First-principles data

formula & symmetry & case & functional & remark & result \\
\hline
ThCr2Si2-type BaRh₂As₂ & - & neutral Ba vacancy, cell size N_atoms = 25 & DFT-r2SCAN & - & density of states within about 0.4 eV of the Fermi energy 0.529 states/eV per atom \\
NbV2B3 & I4/mmm & - & DFT-r2SCAN & - & density of states within about 0.4 eV of the Fermi energy 0.233 states/eV per atom \\
Sn2Te2SSe & Cm & - & PW91 & - & density of states within about 0.4 eV of the Fermi energy 0.374 states/eV per atom \\
Ru₅Si₃ & Pbam, No. 55 & neutral Ru vacancy (next to 8 Ru and 6 Si), cell size N_atoms = 32 & revTPSS & - & density of states within about 0.4 eV of the Fermi energy 0.691 states/eV per atom \\
Ru₅Pt₃ & P6̄m2, No. 187 & Pt-site Au (next to 9 Pt and 3 Ru), dopant: Au, 16.7% & DFT-PBEsol & - & density of states within about 0.4 eV of the Fermi energy 0.988 states/eV per atom \\
ZrTa₂Nb₃N₆ & Amm2, No. 38 & - & DFT-PBEsol & - & density of states within about 0.4 eV of the Fermi energy 0.276 states/eV per atom \\
Ge₂SiC & R3m, No. 160 & - & DFT-PBE & - & density of states within about 0.4 eV of the Fermi energy 0.113 states/eV per atom \\
Sn₄S₅Te₃ & Cm, No. 8 & - & revPBE+D3(BJ)+SOC & - & density of states within about 0.4 eV of the Fermi energy 0.200 states/eV per atom \\
MoSi₂C₃ & P3m1, No. 156 & neutral Si on the C site (next to 3 Mo and 1 Si), cell size N_atoms = 24 & DFT-PBE & - & density of states within about 0.4 eV of the Fermi energy 0.338 states/eV per atom \\
ZrN & P6₃/mmc, No. 194 & - & DFT-r2SCAN & - & density of states within about 0.4 eV of the Fermi energy 0.259 states/eV per atom \\
rutile VO₂ & - & neutral interstitial O, cell size N_atoms = 24 & DFT-PBEsol & - & density of states within about 0.4 eV of the Fermi energy 0.512 states/eV per atom; spin polarization near E_F 68.22 %; net magnetic moment of the simulation cell (spin only) 7.814 μ_B; maximum local spin moment 0.827 μ_B \\
VW & Cmmm, No. 65 & - & DFT-PBE & doubtful & density of states within about 0.4 eV of the Fermi energy 0.877 states/eV per atom \\
LuH₂ & I4/mmm, No. 139 & neutral Lu vacancy, biaxially strained by -2% in the (001) plane, cell of 24 atoms & DFT-PBEsol & - & density of states within about 0.4 eV of the Fermi energy 0.191 states/eV per atom \\
VSnSe4 & P2/m & Br substituting for Se (next to 2 Sn and 1 V), 25% Br & rev-vdW-DF2 & - & density of states within about 0.4 eV of the Fermi energy 0.544 states/eV per atom \\
WMoAl10 & P312 & - & DFT-r2SCAN & - & density of states within about 0.4 eV of the Fermi energy 0.171 states/eV per atom \\
KCoNiIn₉ & P6̄m2, No. 187 & - & r2SCAN+rVV10 & - & density of states within about 0.4 eV of the Fermi energy 0.277 states/eV per atom; mixing enthalpy with respect to P6/mmm KCo₂In₉ and P6/mmm KNi₂In₉ -3.078 meV/atom \\